Simulation summary

At the SevenNet-0 (machine-learned potential) level, Zn3HgS2Se2 (No. 160) shows a lowest optical phonon at the zone centre (negative if imaginary) of 32.34 cm⁻¹.

According to PET-OMat-S (machine-learned potential), Sc3Mn2Ag (No. 123) has a lowest optical phonon at the zone centre (negative if imaginary) of 79.32 cm⁻¹.